First-principles data

crystal, space group, method, bulk modulus B_0 [GPa]
orthorhombic TaMoN2, No. 25, PET-MAD-S 1.6 (machine-learned potential), 245